r²SCAN+D3(BJ) predicts that a sheet of Sb2STe2 (R-3m) (1 layer) has an electron affinity χ of 4.1 eV.

PBEsol predicts that NbTaTi2C4 (No. 166) has an electronic density of states near the Fermi level (within about 0.4 eV) of 0.300 states/eV per atom.

HSE06 predicts that the (110) surface of Ca4Mg (P-421c) (5.0 Å film) (remark: doubtful: it includes the strain energy of another functional's geometry) has a specific surface energy of 0.4 J m⁻².

optB88-vdW predicts that a zirconium-on-niobium substitution (Zr_Nb) in Nb2PtTe6 (No. 12) (on 1 of 10 sublattice sites) has an electronic density of states near the Fermi level (within about 0.4 eV) of 0.333 states/eV per atom.

PBEsol predicts that GaAlNi12Ti2 (No. 139) has a volume per atom of 11 Å3/atom.

PET-OMat-S (machine-learned potential) predicts that Ag3CdCa4 (No. 229) has a volume per atom of 27 Å3/atom.

PET-OMat-S (machine-learned potential) gives the (10-10) face of Pd2Co3Fe (No. 164) (6.8 Å thick layer) a specific surface energy of 1.8 J m⁻².

N12 predicts that the (1 1 0) face of RhCaN (No. 123) (12.6 Å thick layer) has a theoretical bandgap of 0.0 eV.

SCAN+rVV10 predicts that TaGa16Te15 (No. 156) has an electronic density of states near the Fermi level (within about 0.4 eV) of 0.161 states/eV per atom.

HISS predicts that the (1 0 0) face of NiPt4Fe4 (No. 139) (8.1 Å thick layer) has an electronic density of states near the Fermi level (within about 0.2 eV) of 0.243 states/eV per atom, a near-E_F spin polarization of 10.68 % and a max. atomic spin moment m_s of 3.463 μ_B.

r²SCAN gives a neutral indium-on-palladium antisite (In_Pd) (site 2 of 2) in In3AuPd4 (No. 123) (32-site supercell, all Δμ = 0 relative to the elemental phases) an energy of formation of 1.3 eV.

PBEsol predicts that a cerium-on-lanthanum substitution (Ce_La) in anti-ThCr2Si2-type BiLa2O2 (10% Ce doping) (remark: doubtful: the average over energy may be far from the value at the Fermi level itself, and can even change the other way) has an electronic density of states near the Fermi level (within about 0.4 eV) of 0.630 states/eV per atom.

HSE03 gives the (0001) face of CoMgO3 (No. 148) (13.5 Å thick layer) a theoretical bandgap of 1.3 eV.

r²SCAN predicts that a neutral phosphorus-on-gallium antisite (P_Ga) (site 3 of 4) in Al4Ga4N7P (No. 8) (simulation box of 32 atoms) has a mean radial displacement of the defect's first coordination shell (positive outward) of -0.288 Å and a largest atomic shift in the host crystal of 0.492 Å.

HSE06+D3(BJ) predicts that Sb4Se4TeS (No. 12) (remark: doubtful: it includes the strain energy of another functional's geometry) has an enthalpy of mixing ΔH_mix from the R-3m end members Sb2Se2Te and Sb2Se2S of 22.34 meV per atom.

PBEsol predicts that the neutral argon interstitial (Ar_i) in GaNb2N (No. 194) (simulation box of 32 atoms) has a largest atomic shift in the host crystal of 1.336 Å.

HSE06 predicts that the (1 0 0) face of InPd2Th2 (No. 127) (15.6 Å thick layer) has a workfunction of 3.2 eV.

r²SCAN+SOC predicts that the (1 1 0) face of RhZr3N (No. 63) (12.5 Å thick layer) (remark: doubtful: it includes the strain energy of another functional's geometry) has a specific surface energy of 2.1 J m⁻².

HSE06+D3 predicts that a 2D form of PdLi2Br6 (No. 162) (4-layer-thick film) has an avg. NN distance r_NN of 2.513 Å, a distance between the outermost atomic planes of 21.78 Å and an average layer spacing d_avg of 6.300 Å.

HISS+SOC predicts that Zn3AuNi (No. 11) has an electronic density of states near the Fermi level (within about 0.2 eV) of 0.203 states/eV per atom.

r²SCAN predicts that a neutral vacancy on the platinum sublattice (V_Pt) (site 3 of 5) in Pt14FeTa (No. 123) (simulation box of 32 atoms) (remark: doubtful) has a total magnetization of the cell of 11.61 μ_B.

LAK predicts that Al2NiRu2Ti (No. 99) has a theoretical bandgap of 0.0 eV.

OFR2 gives Pd5Mn (No. 12) (remark: not the ground state) a theoretical bandgap of 0.0 eV.

PBEsol gives the (11-20) surface of MgPbSSe (P-6m2) (8.0 Å film) an electron affinity χ of 3.6 eV.